Computed values

At the LDA+SOC level, RhPd3 in I4/mmm shows a magnetic moment of 0.27 Bohr magnetons per atom.